DFT results

When triclinic cesium europium aluminum telluride Cs3EuAlTe4 (P1) is calculated with DFT-PBE, the formation enthalpy is -1.1 eV atom⁻¹.

When Ba2MnCl6 (R-3) is calculated with r²SCAN+U, the volume per atom is 27 A^3/atom.

We ran DFT-r2SCAN on monoclinic tungsten rhenium boride W3Re2B2 (C2/c) (nonmagnetic calculation) and found that its volume per atom is 13 A^3/atom.

We ran rev-vdW-DF2 on rhombohedral lithium erbium sulfide LiErS2 (R-3m) and found that its volume per atom is 20 A^3/atom.

We ran DFT-HSE06 on rhombohedral Hf1 S1 Se1 (R3m) and found that its calculated bandgap is 1.4 eV.

We ran r²SCAN+U on hexagonal zirconium titanium oxide Zr2TiO3 (P-62m) (remark: the magnetic order is undecided) and found that its maximum local magnetic moment is 0.31 μB, its spontaneous magnetization is 0.00 T, its absolute DOS spin polarization at EF is 0.0 % and its energy of the lowest non-ferromagnetic order relative to the ferromagnetic state is -3 meV per magnetic atom.

When PtRh2O4 (Pmmn) is calculated with DFT-r2SCAN, the mass per unit volume is 9.51 g/cm3, the ΔE vs. competing phases is 118 meV atom⁻¹, the cohesive energy Ec is 4.69 eV atom⁻¹ and the DOS at EF is 0.44 per eV per atom.

We ran r²SCAN0 on elpasolite Rb2NaAlF6 (Fm-3m) and found that its volume per atom is 14 A^3/atom.

We ran DFT-r2SCAN on orthorhombic lanthanum rhenium boride LaReB4 (Cmmm) and found that its net magnetization is 0.0 μB per atom.

We ran DFT-HSE06 on orthorhombic barium magnesium phosphide BaMg2P2 (Pnma) and found that its calculated bandgap is 1.9 eV.

When monoclinic Cd1 O7 S2 (C2) is calculated with DFT-HSE06, the calculated smallest direct band-gap energy Eg,dir is 6.28 eV.

When cubic Y-Os compound YOs (Pm-3m) is calculated with DFT-r2SCAN, the volume per atom is 20 A^3/atom.